Computed values

- rutile-type tungsten dioxide: SCAN (remark: doubtful) density of electronic states g(E) within roughly 0.2 eV on either side of the Fermi level 0.281 states/eV per atom
- BiNbSi2 (space group P63mc): PBE density of electronic states g(E) within roughly 0.2 eV on either side of the Fermi level 0.458 states/eV per atom
- Cd4PbSn3 (space group I-42m), lattice fixed to that of In4Sn3Pb: r2SCAN+SOC density of electronic states g(E) within roughly 0.2 eV on either side of the Fermi level 0.567 states/eV per atom
- B2 nickel monoaluminide, pressure: 1.5 GPa: WC density of electronic states g(E) within roughly 0.2 eV on either side of the Fermi level 0.411 states/eV per atom, mean carrier speed at the Fermi energy 7.024 10⁵ m/s
- AgNi4Zn5 (space group P4/mmm): LDA density of electronic states g(E) within roughly 0.2 eV on either side of the Fermi level 0.348 states/eV per atom
- ordered W0.5Mo0.5 (space group R-3m), pressure: 3 GPa: TPSS density of electronic states g(E) within roughly 0.2 eV on either side of the Fermi level 0.747 states/eV per atom, mean carrier speed at the Fermi energy 6.919 10⁵ m/s
- MoReSe4 (space group P-6m2): LDA density of electronic states g(E) within roughly 0.2 eV on either side of the Fermi level 0.558 states/eV per atom
- ordered Ta0.25Nb0.75C (space group C2/m): PBEsol density of electronic states g(E) within roughly 0.2 eV on either side of the Fermi level 0.355 states/eV per atom